DFT results

| crystal | space group | functional | theoretical E$_g$ (direct) [eV] |
|---|---|---|---|
| trigonal Sc$_3$AsO$_6$ | P-3m1 | r2SCAN+rVV10 | 1.98 |